Computed values

With DFT (PBEsol), we obtain for Ti2PdCu [Pmm2] a cell volume per atom of 14.4 Å3/atom.
With DFT (PBE), we obtain for Pb5S4Se [R-3m] (+1.6% uniaxial strain along [1-100]) a cell volume per atom of 27.8 Å3/atom.
Calculations on CrMn₂Ni₃P₃ [Amm2, orthorhombic] (-3% biaxial strain in the (010) plane) with DFT (PBEsol) yield a cell volume per atom of 10.8 Å3/atom.
Calculations on W₃MoO₁₂ [I4mm, tetragonal] (at 6 GPa) with DFT (PBEsol) yield a cell volume per atom of 13.5 Å3/atom.
Calculations on WReS₂Se₂ [P3m1, trigonal] with vdW-DF-C09 yield a cell volume per atom of 18.6 Å3/atom.
Calculations on WMoO6 [P4mm] (at 3 GPa) with PET-MAD-S 1.6 (machine-learned potential) yield a cell volume per atom of 13.7 Å3/atom.
Calculations on Sc₃Y₂Al₃N₈ [Cm, monoclinic] with DFT (PBE) yield a cell volume per atom of 11.6 Å3/atom.
With DFT (PBEsol), we obtain for ScSbSe₃ [R3m, rhombohedral] (at 8 GPa) a cell volume per atom of 21.2 Å3/atom.